Calculated properties

compound; case; theory; remark; result
the reaction Ru(cymene)(chd)* → Ru(cyclo[CH2CHCHCHCHCH])(cymene)* + H* on Ru(10-15); chd: 1,3-cyclohexadiene, cymene: p-cymene; optB88-vdW//rev-vdW-DF2; this method puts whole depositions too far uphill; reaction energy E_rxn, non-interacting separate adsorbates -0.54 eV
the reaction Me-amd* → CH3NC(CH3)NCH2* + H* on Ni/Si-terminated NiSi(111); Me-amd: N,N'-dimethylacetamidinate; r2SCAN+rVV10//rev-vdW-DF2; not checked against measurements; reaction energy E_rxn, non-interacting separate adsorbates -0.18 eV
AlH(CH₃)₂* dissociation to AlH(CH₃)* and CH₃* on the Al-terminated θ-CuAl₂(001) surface at a precoverage of 6.8 CH₃ nm⁻²; surface cell area 1.46 nm²; optB88-vdW//rev-vdW-DF2; "this method puts whole depositions too far uphill; the surface itself rearranges; the layer rearranges into a higher form than its reference, and a lower one may exist"; reaction energy E_rxn, non-interacting separate adsorbates 0.22 eV
the reaction AlH2* + CuCl* → AlH2Cl* + Cu* on Cu(111); -; RPBE//rev-vdW-DF2; this method puts whole depositions too far uphill; reaction energy E_rxn, non-interacting separate adsorbates -0.56 eV
the reaction Al(N(CH3)2)(Cp)* → Al(Cp)* + N(CH3)2* on Al/Co-terminated CoAl(110); -; optB88-vdW//rev-vdW-DF2; this method puts whole depositions too far uphill; reaction energy E_rxn, non-interacting separate adsorbates 0.22 eV
BH(a) → B(a) + H(a) on the Rh(111) surface predosed with fluorine to a coverage of 13.9 atoms/nm²; surface cell area 1.01 nm²; RPBE//rev-vdW-DF2; "not checked against measurements; an adsorbed state may be short-lived; an adsorbed atom has sunk below the surface"; reaction energy E_rxn, non-interacting separate adsorbates 1.39 eV
SiCl* → Cl* + Si* on Mo(111); -; rev-vdW-DF2; not checked against measurements; reaction energy E_rxn, non-interacting separate adsorbates -1.30 eV
non-crystalline SiO₂ with 4.1 surface OH groups per square nanometer; "reaction MoF6 → MoF5* + F* at a full inhibitor layer of (dimethylamino)trimethylsilane (bound by SiMe3(NMe2) + H* → SiC3H9* + C2H7N; 2.8 per nm²), less one molecule per cell,, 1.45 nm² supercell"; r2SCAN+rVV10; "not checked against measurements; one patch of a glass that a learned potential made; the slab has a lower form"; adsorbed-product state energy with respect to the isolated reactants -0.76 eV
reaction Ti(CH3CH(CH3)O)* + H* → Ti* + CH3CH(CH3)OH* on Al-terminated Al3Ti(110); -; RPBE//rev-vdW-DF2; this method puts whole depositions too far uphill; reaction energy E_rxn, non-interacting separate adsorbates 1.57 eV
the reaction CH3CCH* → CH2CCH* + H* on N/Ti-terminated TiN(100); -; RPBE//rev-vdW-DF2; not checked against measurements; reaction energy E_rxn, non-interacting separate adsorbates 0.08 eV
dissociation of adsorbed CN into adsorbed C and N atoms on the Si/Ti-terminated Ti₅Si₃(0001) surface; -; RPBE//rev-vdW-DF2; "not checked against measurements; the program warned about an electronic state"; reaction energy E_rxn, non-interacting separate adsorbates -0.98 eV
W(110) with a terrace Cl coverage of 5.3 nm⁻²; etch step *WO2 + *Cl → WO2Cl(g) (the W is an adatom, and takes Cl from the terrace), 1.13 nm² surface cell; r2SCAN+rVV10; not checked against measurements; "ΔE to the adsorbed final state, prior to desorption 0.06 eV; reaction energy to the adsorbed product in its most stable configuration found -0.23 eV"
*CH₃NH₂ → *CH₂NH₂ + *H on the Co/Si-terminated CoSi(100) facet; -; r2SCAN+rVV10//rev-vdW-DF2; "not checked against measurements; the slab's lower magnetic state isn't used"; reaction energy E_rxn, non-interacting separate adsorbates 0.36 eV
amorphous MoO₃ with 4.1 OH/nm² (model of the native oxide on Mo); "reaction O-H* + HfCl4 → O-HfCl3* + HCl at a full inhibitor layer of 3-hexyne (bound by hexyne + H* → C6H11*; 2.7 per nm²), less one molecule per cell,, 1.46 nm² supercell"; rev-vdW-DF2//r2SCAN+rVV10; "not checked against measurements; a surface atom is drawn up, over an unknown barrier; one patch of a glass that a learned potential made"; reaction energy between isolated reactants and isolated products 0.07 eV
scission of CH₂CC* into CHCC* and H* on the (100) face of the δ phase of Ni₂Si terminated by Ni (axes b < a < c); -; optB88-vdW//rev-vdW-DF2; not checked against measurements; reaction energy E_rxn, non-interacting separate adsorbates 0.48 eV
HfAl₂O₅ with an amorphous structure; reaction Hf-O + H2O → Hf-OH + H-O of one molecule with one Hf-O bond, 3-bond average, typical sites; r2SCAN on r2SCAN+rVV10 geometries; "the same calculation in r2SCAN+rVV10 missed its lab check on reaction energies; a learned potential made the glass; the search is unsure in glasses with a metal; many such bonds gave no path; at some sites the attacked bond doesn't fully break"; overall reaction energy from the free gas molecule and guest-free glass to the product (negative if downhill) 0.30 eV
amorphous Ta3N5; reaction Ta-N + H2O → Ta-OH + H-N of one molecule with one Ta-N bond, at one 2.06 Å bond picked for a low transition state, with the attacked Ta bonded to 6 N, and the leaving N to 3 Ta at angles of 103° and 119° to the bond; rev-vdW-DF2 on r2SCAN+rVV10 geometries; "the same calculation in r2SCAN+rVV10 missed its lab check on reaction energies; a learned potential made the glass; other bonds change too; the search is unsure in glasses with a metal; the attacked bond doesn't fully break"; overall reaction energy from the free gas molecule and guest-free glass to the product (negative if downhill) -0.73 eV
hydroxylated α-Al2O3(0001), with 15.3 bridging OH per nm²; "reaction O-H* + O-InMe2* → (O)2InMe* + CH4 (later ligand exchange; following O-H* + InMe3 → O-InMe2* + CH4; the grafted In is bonded to one O and one OH of the surface), 1.37 nm² cell"; r2SCAN+rVV10; not checked against measurements; "reaction energy ΔEr to the isolated products -0.45 eV; energy change of reaction up to the adsorbed products -0.65 eV; E_des (product) 0.20 eV"
elementary step cyclo[CH(SiI)CHCHCHCH]_ads → Cp_ads + SiI_ads at the silicon-terminated CoSi₂(111) surface; -; optB88-vdW//rev-vdW-DF2; not checked against measurements; reaction energy E_rxn, non-interacting separate adsorbates 0.21 eV
surface reaction Mo(NH₂)F₅(ads) → Mo(NH₂)F₄(ads) + F(ads) on the Mo/N-terminated (001) plane of β-Mo₂N; -; r2SCAN+rVV10//rev-vdW-DF2; "this method puts whole depositions too far uphill; may include the slab's own magnetism"; reaction energy E_rxn, non-interacting separate adsorbates -2.30 eV
Al(CH₃)₂Cl* → Al(CH₃)₂* + Cl* on the Al-terminated Al₃Ta(110) surface; -; rev-vdW-DF2; this method puts whole depositions too far uphill; reaction energy E_rxn, non-interacting separate adsorbates 0.43 eV
reaction CHCHC* → CHC* + CH* on Si/Ti-terminated C54-TiSi2(131) (axes a < b < c); -; rev-vdW-DF2; not checked against measurements; reaction energy E_rxn, non-interacting separate adsorbates 0.20 eV
OSG (SiCOH) with one methyl group per Si atom (modeled as Si₂₂C₂₂O₃₃H₆₆); reaction Si-O + HF → Si-F + H-O of one molecule with one Si-O bond, 3-bond average, typical sites; PBE0-D3(BJ) on r2SCAN+rVV10 geometries; "the same calculation in r2SCAN+rVV10 missed its lab check on reaction energies; the glass is a bond-switching model"; overall reaction energy from the free gas molecule and guest-free glass to the product (negative if downhill) -0.29 eV
C₂H₆* dissociation to 2 CH₃* on Ni(111); -; optB88-vdW//rev-vdW-DF2; not checked against measurements; reaction energy E_rxn, non-interacting separate adsorbates 0.27 eV